Ru(acac)3 adsorbed on Al/Ru-terminated RuAl(110), acac: acetylacetonate
functional: rev-vdW-DF2
d_max(Ru-O) within the adsorbate: 2.10 angstrom
d_max(C-O) within the adsorbate: 1.42 angstrom